Within GGA-PBEsol, GaAs (space group F-43m) (in uniaxial strain normal to (100), lateral lattice held) (remark: not checked against measurements) is found to have a theoretical strength in uniaxial strain, taken at the first true-stress peak of 18.4 GPa and an ε$_{eng}$ at peak tensile stress of 33 %. Within RPBE, the Ru-Al compound RuAl (space group Pm-3m) (uniaxial strain ⊥ (100), zero transverse strain) (remark: not checked against measurements; the structure may change to another form before the highest stress; the functionals may not fail in the same way; in r2SCAN an instability sets in before the peak) is found to have a theoretical strength in uniaxial strain, taken at the first true-stress peak of 34.9 GPa and an ε$_{eng}$ at peak tensile stress of 54 %. Within HSE06 on r2SCAN geometries, Ga$_{2}$O$_{3}$ (gallium oxide) (space group C2/m) (β-Ga₂O₃-type cell with a longest and b shortest, β = 104°, strain applied only perpendicular to the (001) planes, transverse dimensions held constant) (remark: not checked against measurements; in r2SCAN an instability sets in before the peak) is found to have a theoretical strength in uniaxial strain estimated at the r2SCAN peak-stress strain of 27.8 GPa. Si$_{3}$N$_{4}$ (space group P6$_{3}$/m) (β-Si$_{3}$N$_{4}$ structure, uniaxial strain perpendicular to (0001), in-plane lattice parameters fixed) was studied in RPBE (remark: not checked against measurements), where its theoretical strength in uniaxial strain, taken at the first true-stress peak equals 54.1 GPa and its ε$_{eng}$ at peak tensile stress equals 27 %. Within RPBE, CoSi2 (space group Fm-3m) (fluorite-type structure, in uniaxial strain normal to (111), lateral lattice held) (remark: not checked against measurements; in r2SCAN an instability sets in before the peak) is found to have a theoretical strength in uniaxial strain, taken at the first true-stress peak of 31.4 GPa and an ε$_{eng}$ at peak tensile stress of 28.5 %. Within RPBE, Ru (space group P63/mmc) (in uniaxial strain normal to (11-20), lateral lattice held) (remark: not checked against measurements; in r2SCAN an instability sets in before the peak) is found to have a theoretical strength in uniaxial strain, taken at the first true-stress peak of 39.3 GPa and an ε$_{eng}$ at peak tensile stress of 18 %. Within r²SCAN, TiSi$_{2}$ (titanium silicide) (space group Fddd) (C54 phase with b < a < c, strained uniaxially along the (001) normal, no lateral cell relaxation) (remark: not checked against measurements; in r2SCAN an instability sets in before the peak) is found to have a theoretical strength in uniaxial strain, taken at the first true-stress peak of 31.6 GPa, an ε$_{eng}$ at peak tensile stress of 21 % and an ideal strength normalized by the longitudinal modulus of 0.072. HfO$_{2}$ (hafnium oxide) (space group P2$_{1}$/c) (baddeleyite lattice, a < b < c, β = 100°, 1D strain perpendicular to the (010) planes, laterally clamped) was studied in r²SCAN (remark: not checked against measurements), where its theoretical strength in uniaxial strain, taken at the first true-stress peak equals 25.1 GPa, its ε$_{eng}$ at peak tensile stress equals 8.5 % and its ideal strength normalized by the longitudinal modulus equals 0.056. Within RPBE, AlN (aluminum nitride) (space group P6$_{3}$mc) (wurtzite phase, strained uniaxially along the (11-20) normal, zero transverse strain) (remark: not checked against measurements; in r2SCAN an instability sets in before the peak) is found to have a theoretical strength in uniaxial strain, taken at the first true-stress peak of 44.1 GPa and an ε$_{eng}$ at peak tensile stress of 27 %.